Simulation summary

We ran RPBE on Bi solute at the Σ7(321)[-111] STGB of fcc Cu (1 solute atom per 0.96 nm²) (remark: the same calculation in r2SCAN missed its lab check) and found that its segregation energy from a substitutional site in bulk Cu (negative if bound) (most stable site) is -1.07 eV.

We ran RPBE//rev-vdW-DF2 on CH3C(CH)OH adsorbed on the Al/Ru termination of RuAl(110) (remark: the same calculation in rev-vdW-DF2 missed its lab check) and found that its formation energy (against CH4(g), H2O(g) and H2(g)) is 3.62 eV.

When Si(GeH3)(OH)2–GeH3 + H2O (aqueous Si–Ge cleavage, SiGe cluster model) (3 additional explicit water molecules, pure water, associative mechanism) is calculated with ωB97M-V/SMD//B3LYP-D4 (remark: this method missed its lab check; the change with temperature is unreliable; ωB97M-V's barriers for Ge and SiGe are far above those from measured etch rates), the Gibbs energy barrier at 80 °C (largest rise from the reactants or any minimum reached first) is 78.7 kJ/mol, the log10 of the Eyring rate per bond in s⁻¹ (80 °C, in pure water) is 1.2, the Gibbs energy barrier at 160 °C (largest rise from the reactants or any minimum reached first) is 92.0 kJ/mol and the log10 of the Eyring rate per bond in s⁻¹ (160 °C, in pure water) is 1.9.

We ran r2SCAN+rVV10 on a surface O atom (bonded to Ir, and to Ti of the adsorbate; 0.8 Å above the adsorbate-free surface's top heavy atom) beside intact adsorbed TiI4 on (2×2)-O_fcc/Ir(111) at θ_O = 0.25 (adsorbate coverage of 0.98 per nm²) (remark: at best metastable, as a reacted form is lower; a bond of the surface opens) and found that its bond length O-Ir is 2.02 Å and its bond length O-Ti (to the adsorbate) is 1.73 Å.

When gaseous Cr(C2H4)(CO)4 (name: tetracarbonyl(ethylene)chromium) is calculated with binary-encounter-Bethe (BEB) theory on G0W0 levels//ωB97X-D3(BJ) (remark: not checked against measurements), the total electron-impact ionization cross section at 8 eV is 0.0478 Å², the total electron-impact ionization cross section at 10 eV is 0.656 Å², the total electron-impact ionization cross section at 12 eV is 1.35 Å², the total electron-impact ionization cross section at 15 eV is 2.63 Å², the total electron-impact ionization cross section at 20 eV is 6.67 Å² and the total electron-impact ionization cross section at 30 eV is 13.5 Å².

We ran rev-vdW-DF2 on ClF3 on θ-TaN(0001) carrying a complete NH overlayer in the lattice sites of the next N layer (coverage 1.12 per nm², reacted: split into F2Cl (unbound) and HF (with H from the surface, unbound), 1 Cl-F bond opened) (remark: not checked against measurements; an idealized termination) and found that its reactive adsorption energy from the gas (negative if exothermic) is -4.11 eV.

We ran transition-state theory on PBEsol with r2SCAN+rVV10's prefactor on one Cr adatom at the A step of Ag(111), the step with a square microfacet (remark: the same calculation in r2SCAN+rVV10 missed its lab check on barriers; the prefactor is assumed, and may be tenfold off) and found that its rate per path of descending the step by exchange (25 °C) is 3.8e+06 s⁻¹, its rate per path of descending the step by exchange (100 °C) is 5.1e+07 s⁻¹, its rate per path of descending the step by exchange (250 °C) is 9.9e+08 s⁻¹ and its rate per path of descending the step by exchange (400 °C) is 5.1e+09 s⁻¹.

When the reaction Ti(CH3)(Cp)* → Ti(Cp)* + CH3* on Si/Ti-terminated Ti5Si3(0001) is calculated with optB88-vdW//rev-vdW-DF2 (remark: this method puts whole depositions too far uphill; the program warned about an electronic state), the reaction energy (each species adsorbed separately) is -0.84 eV.

When interstitially incorporated Cu in amorphous Ti37Al27C36 (inserted into the largest voids, then relaxed, average over sites) is calculated with RPBE on r2SCAN geometries (remark: the same calculation in r2SCAN missed its lab check; a learned potential made the glass; an estimate, as the glass settled further at some sites; other atoms move most in some hops; single hops understate the barrier to diffusion), the solution energy at the easiest hop's saddle (against bulk Cu) is 0.92 eV.

When Ir diffusing by the vacancy mechanism in Os in #194 (substituting for Os, as a complex with a vacant Os site) is calculated with r²SCAN (remark: this method missed its lab check on differences between solutes), the activation energy of diffusion with equilibrium vacancies is 6.33 eV and the activation energy of diffusion at a fixed vacancy concentration is 3.06 eV.

When interstitial Br (Br_i) diffusion in Al3Sc in #221 (Br_Al at rest (Al ejected), p(Br2) = 1 bar, infinite dilution, compound formation suppressed) is calculated with PBEsol + harmonic transition-state theory on rescaled r2SCAN geometries and vibrations (remark: not checked against measurements; the small cell strains the saddle, raising its energy), the log10 of the permeability in atoms/(m s) (100 °C) is -53.4, the log10 of the permeability in atoms/(m s) (400 °C) is -21.8 and the log10 of the permeability in atoms/(m s) (800 °C) is -7.1.

We ran HSE06 on the C_Si–H complex near the Si(001)/Si3N4 interface (3.8 Å from interface 1 on the Si side) (remark: one site in one model) and found that its net spin moment (charge state -1) is 0.00 μB.

We ran r²SCAN on F trapped at a vacancy in V in Im-3m (vacancies in equilibrium, under 1 bar of F2, if no compound forms) (remark: not checked against measurements; run without spin, though r2SCAN would give the crystal moments; beyond the dilute limit, so only a formal value) and found that its log10 of the solubility in F atoms per host atom (100 °C) is 12.2, its log10 of the solubility in F atoms per host atom (400 °C) is 5.2 and its log10 of the solubility in F atoms per host atom (800 °C) is 2.0.

When diffusion of the pair of substitutional Ru and a vacancy on Cu sites along the (112)[1-10] symmetric tilt grain boundary in θ-CuAl2 is calculated with RPBE (remark: not checked against measurements), the segregation energy from the same defect in bulk CuAl2 (negative if bound) is -1.36 eV.

When a W atom (bonded to 2 O and 2 Cl, and to O of the surface) of intact adsorbed WO2Cl2 on hydroxylated α-cristobalite SiO2(101) (single silanols, 4.9 OH/nm²) (adsorbate coverage of 0.61 per nm²) is calculated with PBEsol ΔSCF on r2SCAN+rVV10 geometries (remark: its lab check passed, but had no case like this; its calibration, in a metal, may not carry over; less sure for a transition metal in a compound), the core-level W 4f7/2 binding energy (from the vacuum level of the adsorbate-free surface, calibrated to one measured line) is 41.20 eV.

When the aqueous cleavage of the Mo-O bond of MoO2(OH)-OMoO2OH (a cluster model of MoO3) by oxalic acid (3 further explicit waters, etchant at 1 mol/L, a path on which the metal first binds the new group) is calculated with ωB97M-V/C-PCM//B3LYP-D4 (remark: this method missed its lab check; the change with temperature is unreliable; rough, as its top isn't a saddle; the metal has fewer neighbors than in many solids, so may react far more easily than its film; the metal may hold too few waters; ωB97M-V's barriers on metals are below measured ones; forms with a further bridge, which can be much lower, were left out), the log10 of the Eyring rate per bond in s⁻¹ (80 °C, 1 mol/L of etchant) is 7.5.

When AlSb in #216 (under uniaxial tension along [100], all other stress components relaxed) is calculated with r²SCAN (remark: not checked against measurements), the engineering tensile strain at the peak stress is 32.5 %.

We ran r²SCAN on a Ga atom (bonded to 4 O; 3.00 Å from the defect) at an O vacancy holding two H (charge 0; as two H on metals; the missing O was bonded to 2 Ga and 1 Zn; nearest metals Ga at 1.8 Å, Ga at 2.1 Å, Zn at 2.1 Å, Ga at 3.5 Å and Zn at 3.7 Å) in amorphous gallium zinc oxide with an atomic Ga:Zn ratio of 1:1 (remark: such values missed their lab check; a learned potential made the glass) and found that its quadrupole coupling C_Q of ⁷¹Ga is 8.7 MHz and its field-gradient asymmetry η is 0.74.

We ran r2SCAN+rVV10 on an antiparallel bilayer of Bi2SeTe2 with its upper layer shifted 1/6 of the cell's long diagonal from AbCaB BaCbA stacking (sites lettered from the bottom, anions in capitals, AbCaB CbAcB is at 1/3) (remark: not checked against measurements) and found that its energy relative to AbCaB CbAcB stacking is 76.80 meV per unit cell, its interlayer spacing between the facing atomic planes is 3.687 Å and its electrostatic potential step (vacuum above minus below) is 5.3 mV.

We ran r2SCAN on HSE06 geometries on the (V_B–O_N) defect complex in hexagonal BN (at the measured lattice, charge -1, spin 1/2, about C2v symmetry, nucleus: O with 2 B at 1.36 to 1.37 Å, part of the defect, 2.71 Å from the atom with the most spin) and found that its quadrupole coupling eQVzz/h of ¹⁷O is 5.92 MHz and its net spin on the atom (in its Voronoi cell) is 0.001 electrons.

We ran HISS on Ga-on-Si substitution near the SiO2/polar Al0.25Ga0.75N interfaces (Al0.25Ga0.75N(000-1)/a-SiO2, N face, interface 2, 1.2 Å into a-SiO2, site coordinated by 1 N + 3 O) (remark: one site in one model; a metastable level in HSE06; includes a wider rearrangement of the stack; involves a charge at which the stack's own anions bond to each other; the same calculation in HSE06 missed its lab check) and found that its transition level above valence band of Al0.25Ga0.75N (+1/0) is 2.53 eV.

When HfO2 with the monoclinic P21/c structure and dual cation substitution by Sr (6.25%) and Nb (12.5%) (fully relaxed Hf26Nb4Sr2O64 supercell, one special quasi-random structure) is calculated with LDA, the mean static permittivity (at fixed strain) is 19.1, the lowest principal static permittivity (at fixed strain) is 15.3, the middle principal static permittivity (at fixed strain) is 20.3 and the highest principal static permittivity (at fixed strain) is 21.9.

We ran r2SCAN ΔSCF on r2SCAN+rVV10 geometries on an N atom (bonded to 2 H and N, and to Ga of the surface) of intact adsorbed N2H4 on clean GaAs(110) surface (adsorbate coverage of 0.74 per nm²) (remark: its lab check passed, but had no case like this) and found that its core-level N 1s binding energy (from the vacuum level of the adsorbate-free surface, calibrated to one measured line) is 405.79 eV.

When a Cr_Hf center in Hf in #194 is calculated with optB86b-vdW on r2SCAN geometries (remark: not checked against measurements), the solution energy (against bulk Cr) is 1.21 eV.

When HF-mediated In–As bond scission in the InAs model cluster In(OH)2(H2O)-AsH2 in water (6 additional explicit water molecules, 1 M etchant, pathway in which the metal first binds the incoming group) is calculated with r2SCAN-D4/SMD//B3LYP-D4 (remark: this method missed its lab check; includes the metal's uptake of water; the metal may hold too few waters), the Gibbs energy of the product complex relative to the separated reactants (25 °C) is -14.6 kJ/mol.

We ran r2SCAN on HSE06 geometries on a Re_Ga center in β-Ga2O3 (charge +2, spin 1, on the Ga site with 6 O at a mean 2.00 Å, about C1 symmetry, nucleus: Ga with 6 O at 1.90 to 2.18 Å, 3.14 Å from the atom with the most spin) (remark: the isotropic part lacks core polarization; in a test radical the isotropic part was over 25% off the all-electron value) and found that its isotropic ⁶⁹Ga hyperfine coupling a is 77.3 MHz and its axial ⁶⁹Ga hyperfine coupling b (A∥ = a + 2b) is 2.03 MHz.

When a Hf_Cd center in zinc-blende CdTe in #216 (chemical potentials referenced to the elemental phases) is calculated with HSE06 (remark: a hybrid suits this metal reservoir poorly; not checked against measurements), the formation energy with Fermi level in mid gap is 0.39 eV, the most stable charge with Fermi level in mid gap is 2 e, the formation energy with Fermi level at valence band top (charge +2) is -1.18 eV and the formation energy with Fermi level at valence band top (charge +1) is -0.01 eV.

We ran r2SCAN+rVV10 on a surface W atom (bonded to 10 W, and to 2 C and Ru of the adsorbate; 0.1 Å above the adsorbate-free surface's top heavy atom) beside intact adsorbed Ru(EtCp)2 on bare W(110) surface (adsorbate coverage of 0.88 per nm²) (remark: partly dissociated, with a bond stretched by over 18%) and found that its bond length W-Ru (to the adsorbate) is 2.52 Å.

We ran optB88-vdW//rev-vdW-DF2 on the surface reaction SiI3N(C(CH3)(NCH(CH3)2))(CH(CH3)2)(ads) → SiI2N(C(CH3)(NCH(CH3)2))(CH(CH3)2)(ads) + I(ads) on CoSi2(110) with Co/Si termination (remark: the same calculation in rev-vdW-DF2 missed its lab check; further bonds break past the saddle) and found that its energy of the transition state relative to the gas-phase reactant is -0.73 eV.

We ran DD-PBE0 on HSE06 geometries on the (Sc_Ga–B_Ga) defect complex in wurtzite GaN (charge +1, spin 1/2, about Cs symmetry, nucleus: Ga with 4 N at 1.92 to 1.96 Å, 1.96 Å from the atom with the most spin) and found that its quadrupole coupling eQVzz/h of ⁶⁹Ga is 14.4 MHz and its net spin on the atom (in its Voronoi cell) is -0.003 electrons.

When Bi incorporated on the Al sublattice in platinum dialuminide in Fm-3m (rich limits from the elemental reference phases or the onset of spontaneous vacancy formation, neglecting secondary compound phases) is calculated with RPBE on r2SCAN geometries (remark: not checked against measurements), the solution energy (Pt-rich, Bi from bulk Bi) is 0.54 eV and the solution energy (Al-rich, Bi from bulk Bi) is 1.85 eV.

We ran LAK on r2SCAN geometries on an O atom (bonded to 4 Zn; 3.15 Å from the defect) at an O vacancy (charge 0; the missing O was bonded to 1 In and 3 Zn; nearest metals Zn at 1.7 Å, In at 2.4 Å, Zn at 2.4 Å, Zn at 2.7 Å and Zn at 3.0 Å) in amorphous indium zinc oxide with an atomic In:Zn ratio of 1:2 (remark: such values missed their lab check; a learned potential made the glass) and found that its quadrupole coupling C_Q of ¹⁷O is 1.60 MHz.